Computed values

the aqueous oxidation of the Si-H bond of SiH(SiH3)2-H (a cluster model of silicon) by H2O2, 2 further explicit waters, etchant at 1 mol/L, an alternative to the lowest path found, one-step oxidation
functional: PBE0-D3(BJ)/SMD//B3LYP-D4
remark: this method missed its lab check; a closed shell was kept, though an open one is lower
Gibbs free energy of activation ΔG‡ at 25 °C for the greatest climb from the reactants or any previously reached minimum: 142.6 kJ/mol

gas-phase dissociative ionization e⁻ + Nb(O)H(OiPr)2 → Nb(O)H(OiPr)⁺ (rearranged) + OiPr + 2 e⁻
functional: ωB97M-V//ωB97X-D3(BJ)
remark: not checked against measurements; a ground state's spin is unsure
thermodynamic threshold energy at 0 K: 12.19 eV

α-cristobalite SiO₂(101) with 4.9 single Si-OH groups per nm², reaction O-BMe2* + O3 → O-BMe(OOOMe)* (oxidant's insertion; following O-H* + BMe3 → O-BMe2* + CH4; the grafted B is bonded to one O of the surface), cell cross-section 1.63 nm² parallel to the surface
functional: transition-state theory on HSE06-D3(BJ)//r2SCAN+rVV10
remark: not checked against measurements; a barrierless path may exist; a lower path may exist; one determinant describes ozone poorly; other bonds change too
log10 of the surface reaction rate constant in s⁻¹, starting from the adsorbed state, at 300 °C: 8.7

reaction 10/3 Al(CH3CH(CH2)CH3)3(g) + RuCl4(g) → RuAl2(s) + 4/3 AlCl3(g) + 10 CH3C(CH2)CH3(g) + 5 H2(g)
functional: ωB97M(2) with measured sublimation enthalpies and rev-vdW-DF2's formation energy of the solid
remark: the same calculation in ωB97M-V missed its lab check
ΔHr at 298 K: -1.96 eV

a-Hf₂Si₂O₅N₂, reaction Hf-O + NH3 → Hf-NH2 + H-O of one molecule with one Hf-O bond, at one 2.03 Å bond picked as typical, with the attacked Hf bonded to 5 O and 1 N, and the leaving O to 1 Si and 2 Hf at angles of 84° and 131° to the bond, with the molecule beside it, before it reacts
functional: r2SCAN+rVV10
remark: a learned potential made the glass; other bonds change too
attacked-Hf Bader charge: 2.62 e
net atomic charge of the leaving O from Bader analysis: -1.50 e
net Bader charge on the reacting molecule's N: -1.25 e
net Bader charge on the transferring H: 0.46 e

sinoite (Si₂N₂O), substitutional vanadium impurity at the Si site, spin-polarized, total moment 2 μB at charge state -1 and 3 μB at charge state -2
functional: r2SCAN meta-GGA
remark: one charge would lose its carrier to a band; such values missed their lab check
luminescence band width at 0 K for capture of a hole by the defect with charge -2: 0.59 eV

a free-standing (10-10) film of 6 cation layers cut from wurtzite (P63mc) ZnO, 2×1 cell, bare, doped with 1 Ca for Zn per 34 Å² cell, dopants in the outermost cation layer
functional: PBEsol on r2SCAN+rVV10 geometries
remark: the same calculation in r2SCAN+rVV10 missed its lab check
ΔE_seg(Ca) relative to the middle of the film, < 0 if favorable: -0.370 eV per Ca

Cr adatom on a free-standing 1H-MoS₂ monolayer with a single top-side S vacancy, biaxially stretched by 2%, adsorbed from above, 80-atom sheet supercell
functional: HSE06+rVV10 on r2SCAN+rVV10 geometries
HOMO energy referenced to vacuum at the atom-bearing face: -5.93 eV
E_LUMO vs. vacuum level on the side with the atom: -4.73 eV

acid hydrolysis of the B-O bond in BF₂-OSi(OH)₃ (a borosilicate glass cluster model) with H₃O⁺ in aqueous solution, extra explicit waters: 3, etchant: 1 M, mechanism: associative
functional: r2SCAN-D4/SMD//B3LYP-D4
remark: this method missed its lab check
Gibbs free energy of the product complex relative to the separated reactants at 25 °C: 2.1 kJ/mol

Bi-doped Σ5 (310)[001] symmetric tilt grain boundary of bcc Mo, Γ = 1/0.78 atoms/nm²
functional: RPBE
remark: the same calculation in r2SCAN missed its lab check
E_seg at the most favorable segregation site, relative to a substitutional site in bulk Mo (negative if bound): -1.28 eV

fully H-terminated diamond(111) (1 ML, one H per top-layer C), etch step (*C)3CH + CF3(g) → (*C)3C• + CHF3(g) (CF3• taking H), computational cell spanning 0.88 nm² in the surface plane
functional: r2SCAN+rVV10
remark: this method missed its lab check on barriers; semilocal DFT tends to lower or remove radicals' barriers
E_act (adsorbed reactants → TS): 0.18 eV
E(TS) − E(separated reactants): -0.02 eV
transition-state energy relative to the adsorbed products: 0.53 eV
overall activation barrier including desorption (largest uphill energy difference from any state to a later one): 0.30 eV

HF₂⁻-mediated cleavage of the Si–N bond in the Si-rich SiN_x cluster Si(SiH₃)₃–NHSiH₃ in aqueous solution, extra explicit waters: 3, etchant: 1 M, mechanism: associative
functional: PBE0-D3(BJ)/SMD//B3LYP-D4
remark: this method missed its lab check; ωB97M-V's Si-N barriers are far below those from measured etch rates
Gibbs free energy of activation ΔG‡ at 25 °C for the greatest climb from the reactants or any previously reached minimum: 55.1 kJ/mol
log10 of the per-bond transition state theory rate in s⁻¹ at 25 °C in 1 M etchant: 3.1